Calculated properties

Compound  Symmetry  Case  Functional  Remark  CBM effective mass [m0]
GaAlSb2  Cm  -  DFT (LDA)  doubtful: the gap is so narrow that the bands may be inverted  0.07
ellisite (Tl3AsS3)  -  -  DFT-PBEsol  -  0.31
ordered Cd0.5Zn0.5Te  P3m1, no. 156  +0.75% biaxial strain in the (0001) plane  PBE+D3(BJ)  -  0.08
defect chalcopyrite ZnGa2S4  I-4  -2% biaxial strain in the (001) plane  DFT-PBE  -  0.22
SrMg2P2  P-3m1  on the lattice of SrMg2As2  PBE+D3(BJ)  -  0.38
ordered In0.5Sc0.5N  Cm, no. 8  -  DFT-r2SCAN  -  0.32
Zn2Ge2AsP3  C2  at 4.5 GPa  DFT-PBE  doubtful  0.23
LuScO3  P3m1  -  DFT-PBEsol  -  0.99
HfSi4C5  Cm, no. 8  -  DFT-PBE  -  0.59
Ga3Al2P4As  Cm, no. 8  +3% uniaxial strain along [001]  DFT-PBEsol  doubtful  0.35
In3Ga2Al3P8  Cm  +1.5% biaxial strain in the (001) plane  DFT-PBEsol  doubtful  0.12
Ba2ZrTiO6  P4/mmm, no. 123  -1.5% biaxial strain in the (001) plane  DFT-PBE  -  0.65
γ-tin difluoride  P4_12_12, no. 92  +3% uniaxial strain along [001]  DFT-PBEsol  -  0.66
MgCdHgSe3  P3m1, no. 156  -  r²SCAN+SOC  -  0.08
ordered Ga0.75Al0.25As  P3m1, no. 156  -  PBEsol+D3  -  0.06
ordered Ga1.5Al0.5O3  Cm, no. 8  +1.5% uniaxial strain along [001], other dimensions held  DFT-PBE  -  0.26